Calculated properties

[r²SCAN] CuAl2 (I4/mcm), interstitial S, θ phase structure, 96-site supercell (remark: the lone S has another site of nearly the same energy): minimum S-Al distance = 2.27 Å, number of nearest neighbors of the S atom = 4, relaxation volume = 24.3 Å3, lowest principal component of the defect's elastic dipole = 16.1 eV, second principal value P_2 of the elastic dipole tensor = 16.1 eV, largest principal component of the elastic dipole tensor P = 19.9 eV
[r²SCAN] titanium trialuminide (I4/mmm), diffusion of interstitial sulfur, transition state (highest barrier) for (001) in-plane diffusion, S surrounded by 5 Al and 2 Ti, host Al off its lattice positions: minimum S-Al distance = 2.12 Å, minimum S-Ti distance = 2.18 Å, S–vacancy distance (vacancy on the nearest ideal Al site) = 1.07 Å, site-to-site distance d for the S jump = 1.42 Å